Computed values

According to hybrid DFT (HSE06), an O vacancy in the near-interface region of a SiO₂/Si₃N₄ heterostructure (z = 1.4 Å into a-SiO₂ (z = 0 at interface 2), bonding neighbors: 2 Si) (remark: one site in one model; a metastable level; this method missed its lab check) has a thermodynamic charge-state transition energy (+2/+1) measured from the valence band top of amorphous Si₃N₄ of 0.70 eV, a separation between the amorphous Si₃N₄ conduction-band edge and the +2/+1 trap level, E_C − E_t of 3.75 eV, a thermodynamic charge-state transition energy (+2/+1) measured from the valence band top of amorphous SiO₂ of 3.04 eV and a separation between the amorphous SiO₂ conduction-band edge and the +2/+1 trap level, E_C − E_t of 4.44 eV.